Calculated properties

LAK ΔSCF on r2SCAN geometries gives a hydroxyl's O at interstitial H (charge -1; with two electrons trapped on metals) in indium gallium oxide (amorphous, 1 In per 1 Ga) (remark: a learned potential made the glass; some sites may ionize in a larger cell; some sites aren't minima in HSE06; most sites include a lasting rearrangement of the glass; most sites are probably less stable than at charge +1) a site-to-site variation (1σ) in the O 1s core-level shift across 32 sites of 0.54 eV.